[PBEsol] Si: silicon with 1 In and 2 Si added, in charge state +2, structure a4517e: energy from the start = -0.90 eV